{"compound": "InGaS₂Te", "space_group": "No. 9", "method": "LDA", "remark": "doubtful: it includes the strain energy of another functional's geometry", "ΔE_mix vs. I41md Ga₂S₂Te and I41md In₂S₂Te [meV/atom]": -0.338}